DFT results

FE PbZr0.5Ti0.5O3 (tetragonal, P4mm, (001) orientation) contacted on both sides by TiC(001) electrodes shorted together, 16 cation planes thick, ending in (Zr,Ti)O2 below and PbO above, ordered alloy, rock-salt TiC strained to fit the film, abrupt single-domain model, polarized away from the top interface, at the interface that the polarization points toward
functional: r2SCAN+rVV10
remark: not checked against measurements; the electrode is strained by up to 7.7%
area-normalised count of contacts from film zirconium to electrode titanium: 12.6 per nm²
minimum distance between Zr in the film and Ti in the electrode: 3.09 Å
⟨d⟩ of Zr(film)–Ti(electrode) contacts: 3.09 Å